First-principles data

| crystal | symmetry | system | method | distance from tungsten to the furthest atom in its first coordination sphere [Å] | mean lateral strain ε_lat [%] |
|---|---|---|---|---|---|
| Ba2WO5 | Pnma, no. 62 | +1.2% uniaxial strain along [100] | r²SCAN | 2.097 | -0.267 |